Simulation summary

With r2SCAN+U shifted to the HSE06 gap, we obtain for orthorhombic Bi₁₂FeO₂₀ (I222, orthorhombic) a n(0) of 2.34, an electronic contribution to the dielectric constant of 5.46, a refractive index n (λ = 589 nm) of 2.40, a double refraction at long wavelengths of 0.037, an optical birefringence at 589 nm of 0.119 and a photon energy at which the direct absorption coefficient reaches 1 μm⁻¹ of 1.97 eV. With r2SCAN+rVV10 shifted to the HSE06 gap, we obtain for Fr4RuO4 (I4/m) a n(0) of 2.07, an electronic contribution to the dielectric constant of 4.28, a refractive index n (λ = 589 nm) of 2.19, a double refraction at long wavelengths of 0.216, an optical birefringence at 589 nm of 0.267 and a photon energy at which the direct absorption coefficient reaches 1 μm⁻¹ of 2.77 eV. Calculations on In6IrO12 (R-3) with r2SCAN shifted to the HSE06 gap yield a n(0) of 2.40, an electronic contribution to the dielectric constant of 5.76, a refractive index n (λ = 589 nm) of 2.97, a double refraction at long wavelengths of 0.139, an optical birefringence at 589 nm of 0.475 and a photon energy at which the direct absorption coefficient reaches 1 μm⁻¹ of 1.95 eV. With r2SCAN+rVV10 shifted to the HSE06 gap, we obtain for orthorhombic Cs₂Li₂TiTe₄ (C222, orthorhombic) a n(0) of 2.30, an electronic contribution to the dielectric constant of 5.31, a refractive index n (λ = 589 nm) of 2.62, a double refraction at long wavelengths of 0.017, an optical birefringence at 589 nm of 0.112 and a photon energy at which the direct absorption coefficient reaches 1 μm⁻¹ of 2.29 eV. With r2SCAN shifted to the HSE06 gap, we obtain for rhombohedral Li₄GaRh₃O₈ (R3̄m, rhombohedral) a n(0) of 2.24, an electronic contribution to the dielectric constant of 5.03, a refractive index n (λ = 589 nm) of 2.33, a double refraction at long wavelengths of 0.220, an optical birefringence at 589 nm of 0.252 and an Abbe no. of 19. With r2SCAN+U shifted to the HSE06 gap, we obtain for trigonal LaInMo₂O₈ (P3̄m1, trigonal) a n(0) of 1.92, an electronic contribution to the dielectric constant of 3.69, a refractive index n (λ = 589 nm) of 1.98, a double refraction at long wavelengths of 0.031, an optical birefringence at 589 nm of 0.023 and an Abbe no. of 21. With r2SCAN shifted to the HSE06 gap, we obtain for triclinic Hf₇ZrO₁₆ (P1, triclinic) a n(0) of 2.10, an electronic contribution to the dielectric constant of 4.41, a refractive index n (λ = 589 nm) of 2.13, a double refraction at long wavelengths of 0.050, an optical birefringence at 589 nm of 0.054 and an Abbe no. of 48. With r2SCAN+rVV10 shifted to the HSE06 gap, we obtain for monoclinic Tl₃NdSm₂S₆ (C2/m, monoclinic) a n(0) of 2.59, an electronic contribution to the dielectric constant of 6.70, a refractive index n (λ = 589 nm) of 2.78, a double refraction at long wavelengths of 0.040, an optical birefringence at 589 nm of 0.052 and a photon energy at which the direct absorption coefficient reaches 1 μm⁻¹ of 2.99 eV. Calculations on rhombohedral Cs₃Ac₃PaS₈ (R3̄m, rhombohedral) with r2SCAN+rVV10 shifted to the HSE06 gap yield a n(0) of 2.00, an electronic contribution to the dielectric constant of 4.00, a refractive index n (λ = 589 nm) of 2.08, a double refraction at long wavelengths of 0.094, an optical birefringence at 589 nm of 0.121 and a photon energy at which the direct absorption coefficient reaches 1 μm⁻¹ of 2.61 eV. With r2SCAN shifted to the HSE06 gap, we obtain for trigonal AcAlWO₆ (P3̄1c, trigonal) a n(0) of 2.00, an electronic contribution to the dielectric constant of 4.02, a refractive index n (λ = 589 nm) of 2.05, a double refraction at long wavelengths of 0.001, an optical birefringence at 589 nm of 0.001 and an Abbe no. of 30. With r2SCAN+rVV10 shifted to the HSE06 gap, we obtain for C19H14N2O4 (P-1) a n(0) of 2.05, an electronic contribution to the dielectric constant of 4.19, a refractive index n (λ = 589 nm) of 2.41, a double refraction at long wavelengths of 0.974, an optical birefringence at 589 nm of 1.683 and a photon energy at which the direct absorption coefficient reaches 1 μm⁻¹ of 2.23 eV. With r2SCAN+rVV10 shifted to the HSE06 gap, we obtain for monoclinic C₁₁H₁₄BrNO₃ (P2₁, monoclinic) a n(0) of 1.63, an electronic contribution to the dielectric constant of 2.67, a refractive index n (λ = 589 nm) of 1.65, a double refraction at long wavelengths of 0.081, an optical birefringence at 589 nm of 0.091 and an Abbe no. of 47.